| Formula | Symmetry | Theory | Volume per atom [Å^3/atom] |
|---|---|---|---|
| Zr2BCl2 | R-3m | rev-vdW-DF2 | 19.1 |